Calculated properties

## monoclinic HfO2 in P21/c, Si_{O} defect, at the 4e position, surrounded by 3 hafnium and 1 oxygen atoms averaging 2.19 Å away
DD-RSH-CAM results
remark: an unsure finite-size correction
trap level E_t − E_v (4+/6+): 3.48 eV
trap depth E_c − E_t (4+/6+): 3.30 eV